Compound & Case & Method & Remark & Result \\
\hline
wurtzite-structure AlN containing 16.7 at.% zinc and 16.7 at.% titanium relative to total cations & no applied stress, one SQS realization with cell contents Al32Zn8Ti8N48 & DFT (PBEsol) & not checked against measurements & a-axis lattice parameter 3.168 Å; c 5.030 Å \\
CHCOH* on Cu(111) & - & optB88-vdW//rev-vdW-DF2 & the same calculation in rev-vdW-DF2 missed its lab check & energy of adsorption (negative = exothermic) -1.86 eV; reaction energy to form it from the gases CH4, H2O and H2 3.57 eV \\
H2S adsorbed on hydroxylated monoclinic ZrO2(-111), with 2.3 terminal OH, 2.3 bridging OH and 2.3 H2O per nm² & molecularly adsorbed at 0.75 per nm² & rev-vdW-DF2//r2SCAN+rVV10 & not checked against measurements & adsorption energy, defined as E(adsorbate/surface) − E(surface) − E(free adsorbate) -0.59 eV \\
substitutional Ag at the Co site 4.3 Å below the Co/Si-terminated CoSi(100) surface & - & rev-vdW-DF2 & - & height of the silver atom over the uppermost atoms of the pristine surface -4.32 Å; distance of Ag from the ideal lattice position 0.03 Å; Ag–Si nearest-neighbour distance 2.47 Å; Ag–Co nearest-neighbour distance 2.69 Å; q_Bader(Ag) -0.47 e; Δr_max (host atoms) 0.21 Å \\
aqueous reaction of HF with Si(NH2)(OH)2–NHSiH3 (a molecular model of silicon nitride) to cleave the Si–N linkage & 3 additional explicit water molecules, 1 M etchant, associative mechanism & LC-ωPBE-D3(BJ)/SMD//B3LYP-D4 & this method missed its lab check; probably overstates the barrier, as another protonated group would leave first; ωB97M-V's Si-N barriers are far below those from measured etch rates & Gibbs energy of activation at 25 °C taken as the largest increase from the reactants or any preceding minimum 57.1 kJ/mol; log₁₀(k_TST/s⁻¹) per bond (25 °C, [etchant] = 1 M) 2.8 \\
the reaction C2* → 2 C* on Rh(111) & - & harmonic transition-state theory on r2SCAN+rVV10//rev-vdW-DF2 & the same calculation in rev-vdW-DF2 missed its lab check on barriers; the slab's lower magnetic state isn't used & log10(k_f/s⁻¹) at 200 °C 2.8; log10(k_f/s⁻¹) at 300 °C 4.5; log10(k_f/s⁻¹) at 400 °C 5.8; 300 °C reverse rate constant per site at unit coverages, log10(k/s⁻¹) -3.1 \\
short-circuited IrAl/PbTiO3/IrAl (001) heterostructure with Ir-terminated IrAl and with PbTiO3 in the tetragonal P4mm phase & 17 cation-containing layers, TiO2 facing the electrodes, IrAl of CsCl type strained into registry with the film, atomically abrupt, monodomain & r2SCAN+rVV10 & not checked against measurements & mean out-of-plane polar shift between the cation and anion sublattices in the bulk 0.41 Å \\
atomic N adsorbed on fluorinated bixbyite Y2O3(111), with 3.1 bridging F per nm² & surface coverage 0.52 /nm² & r2SCAN+rVV10 & a bond of the surface opens & shortest bond from adsorbate N to surface Y 2.29 Å; shortest bond from adsorbate N to surface O 1.34 Å \\